Crystal & Space group & Case & Theory & Remark & Result & experimental value \\
\hline
ZnTe & - & point defect Al_Zn, substituted fraction x = 1/16 & DFT-PBE & - & a 6.208 angstrom; average distance from the impurity site to the 4 nearest atoms 2.705 angstrom; per-atom volume change ΔV/V0 1.434 % & - \\
Nb & - & - & DFT (LDA) & - & a 3.248 angstrom; crystal density 9.006 g/cm^3; average nearest-neighbor distance 2.813 angstrom; shortest interatomic distance 2.813 angstrom & a = 3.294 Å (bcc, 293 K, X-ray diffraction), density = 8.57 g/cm³ (cubic, 298 K) \\
perovskite CsCdF₃ & - & point defect Hg_Cd, substituted fraction x = 1/8 & DFT-PBE & - & a 4.563 angstrom; average distance from the impurity site to the 6 nearest atoms 2.332 angstrom; per-atom volume change ΔV/V0 1.058 % & - \\
ordered Sn₀.₅Si₀.₅O₂ & No. 20 & point defect P_O (site 1 of 2), substituted fraction x = 1/16 & DFT-PBEsol & - & a 7.439 angstrom; lattice constant b 7.346 angstrom; cell length c 7.518 angstrom; avg. dopant–NN distance 2.250 angstrom; per-atom volume change ΔV/V0 5.177 % & - \\
AlBN₂ & No. 160 & - & DFT-PBEsol & - & a 2.845 angstrom; cell length c 14.01 angstrom; crystal density 3.336 g/cm^3; average nearest-neighbor distance 1.641 angstrom; shortest interatomic distance 1.518 angstrom & - \\
TaNbCN & Pmm2 & - & DFT-PBE & - & a 2.872 angstrom; lattice constant b 3.011 angstrom; cell length c 5.193 angstrom & - \\
BePdF₆ & No. 148 & point defect Pt_Pd, substituted fraction x = 1/4 & DFT-PBE & - & a 4.836 angstrom; cell length c 12.79 angstrom; average distance from the impurity site to the 6 nearest atoms 1.959 angstrom; per-atom volume change ΔV/V0 0.332 % & - \\
ordered Sn₀.₂Si₀.₈C & No. 119 & point defect N_C (site 1 of 3), substituted fraction x = 1/25 & DFT-PBE & - & a 3.180 angstrom; cell length c 22.70 angstrom; average distance from the impurity site to the 4 nearest atoms 1.947 angstrom; per-atom volume change ΔV/V0 -0.493 % & - \\
AlInNAs & No. 156 & - & DFT-PBE & - & a 3.805 angstrom; cell length c 6.187 angstrom; crystal density 4.939 g/cm^3; average nearest-neighbor distance 2.118 angstrom; nearest-neighbor distance averaged over Al atoms 1.884 angstrom; nearest-neighbor distance averaged over In atoms 2.290 angstrom & - \\
ordered In₀.₅Ga₀.₅N & No. 31 & - & DFT-PBE & - & a 3.385 angstrom; lattice constant b 5.943 angstrom; cell length c 5.477 angstrom; crystal density 6.407 g/cm^3; average nearest-neighbor distance 2.013 angstrom; avg. distance from In to its 4 NNs 2.161 angstrom & - \\
CaCoNiP2 & I-4m2 & - & DFT-PBEsol & - & a 3.825 angstrom; cell length c 9.328 angstrom; crystal density 5.345 g/cm^3; average nearest-neighbor distance 2.379 angstrom; shortest interatomic distance 2.237 angstrom & - \\
ordered W₀.₇₅Mo₀.₂₅O₃ & No. 99 & - & DFT-PBEsol & - & a 5.298 angstrom; cell length c 7.926 angstrom & - \\
rhombohedral graphite (C) & No. 166 & point defect B_C, B doping level: 6.25% & rev-vdW-DF2 & - & a 2.491 angstrom; cell length c 9.914 angstrom; average distance from the impurity site to the 3 nearest atoms 1.476 angstrom; per-atom volume change ΔV/V0 2.300 % & - \\
TiFe & Pm-3m & Ru substituting for Fe, 1 in 16 & DFT-PBEsol & - & a 2.922 angstrom; average distance from the impurity site to the 8 nearest atoms 2.564 angstrom; per-atom volume change ΔV/V0 1.013 % & - \\
zinc blende AlN & - & - & DFT-r2SCAN & - & a 4.370 angstrom; crystal density 3.263 g/cm^3; average nearest-neighbor distance 1.892 angstrom; avg. distance from Al to its 4 NNs 1.892 angstrom & a = 4.38 Å (zincblende, metastable polytype); AlN (P63mc): density = 3.3 g/cm³ (ceramic, 99% purity) \\
PbI2 & P42/mnm & - & DFT-PBEsol & - & a 7.545 angstrom; cell length c 4.730 angstrom; crystal density 5.687 g/cm^3; average nearest-neighbor distance 3.191 angstrom; shortest interatomic distance 3.191 angstrom & PbI2 (P-3m1): density = 6.2 g/cm³ (300 K) \\
Mn3Ni3AsP2 & P-6 & - & DFT-PBEsol & - & a 5.882 angstrom; cell length c 3.424 angstrom & - \\
Se & No. 152 & - & PBE+D3(BJ) & - & a 4.060 angstrom; cell length c 5.136 angstrom; crystal density 5.367 g/cm^3; average nearest-neighbor distance 2.445 angstrom; avg. distance from Se to its 2 NNs 2.445 angstrom & a = 4.36, c = 4.95 Å (298 K, crystalline), density = 4.81 g/cm³ (gray (metallic), hexagonal, 293 K) \\
TaMoO₄ & No. 6 & - & rev-vdW-DF2 & - & a 5.034 angstrom; lattice constant b 2.900 angstrom; cell length c 5.190 angstrom; crystal density 7.891 g/cm^3; average nearest-neighbor distance 2.053 angstrom; conventional unit cell angle β 108.8 deg & - \\
TaWS₄ & No. 187 & point defect Cr_Ta, substituted fraction x = 1/4 & rev-vdW-DF2 & - & a 3.216 angstrom; cell length c 12.22 angstrom; average distance from the impurity site to the 6 nearest atoms 2.353 angstrom; per-atom volume change ΔV/V0 -2.183 % & - \\
Pt₃PdSi₄ & No. 6 & point defect As_Si (site 1 of 4), As doping level: 6.25% & DFT-PBE & - & a 5.669 angstrom; lattice constant b 3.613 angstrom; cell length c 6.040 angstrom; average distance from the impurity site to the 8 nearest atoms 2.709 angstrom; per-atom volume change ΔV/V0 1.094 % & - \\
TiNbN₂ & No. 123 & - & DFT-PBEsol & - & a 3.042 angstrom; cell length c 4.294 angstrom; crystal density 7.053 g/cm^3; average nearest-neighbor distance 2.147 angstrom; avg. distance from N to its 6 NNs 2.150 angstrom & - \\
MnFeTi2O6 & R3 & - & DFT-PBEsol & not the ground state & a 5.068 angstrom; cell length c 13.88 angstrom & - \\
ScIn₂AlO₆ & No. 146 & - & DFT-PBEsol & - & a 5.279 angstrom; cell length c 14.06 angstrom & - \\
Mo₃CrN₄ & No. 164 & vanadium-on-chromium substitution, substituted fraction x = 1/4 & DFT-PBEsol & doubtful & a 2.810 angstrom; cell length c 10.99 angstrom; average distance from the impurity site to the 6 nearest atoms 2.069 angstrom; per-atom volume change ΔV/V0 0.306 % & - \\
Hf₃CN₂ & No. 164 & biaxial ε∥ = +0.8% in (0001) ∥ {111}_cubic & DFT-PBE & - & a 3.274 angstrom; cell length c 7.883 angstrom & - \\
MgInAlO4 & Imma & Ge substituting for Al, 1 in 4 & DFT-PBEsol & - & a 5.978 angstrom; lattice constant b 6.173 angstrom; cell length c 8.663 angstrom; average distance from the impurity site to the 6 nearest atoms 2.044 angstrom; per-atom volume change ΔV/V0 2.452 % & - \\
hexagonal GaTe & P63/mmc & - & rev-vdW-DF2 & - & a 4.104 angstrom; cell length c 16.90 angstrom; crystal density 5.319 g/cm^3; average nearest-neighbor distance 2.572 angstrom; mean spacing of neighbouring layers 8.449 angstrom & a = 4.06, c = 16.96 Å (GaS type); GaTe (monoclinic, C2/m): density = 5.44 g/cm³ \\
Ta2Si3C5 & Cm & P substituting for C (site 2 of 5), 1 in 15 & DFT-PBE & - & a 5.583 angstrom; lattice constant b 3.224 angstrom; cell length c 13.92 angstrom; average distance from the impurity site to the 4 nearest atoms 2.315 angstrom; per-atom volume change ΔV/V0 3.076 % & - \\
Al₂S₃ & No. 167 & - & DFT-PBEsol & - & a 6.024 angstrom; cell length c 16.30 angstrom; crystal density 2.919 g/cm^3; average nearest-neighbor distance 2.371 angstrom; shortest interatomic distance 2.371 angstrom & density = 2.36 g/cm³ (γ) \\
PdNi₃ & No. 47 & - & DFT-PBEsol & - & a 2.574 angstrom; lattice constant b 3.490 angstrom; cell length c 5.139 angstrom; crystal density 10.16 g/cm^3; average nearest-neighbor distance 2.457 angstrom; shortest interatomic distance 2.392 angstrom & - \\
KLaRu₂O₆ & No. 38 & - & DFT-PBEsol & - & a 7.362 angstrom; lattice constant b 3.215 angstrom; cell length c 10.14 angstrom & - \\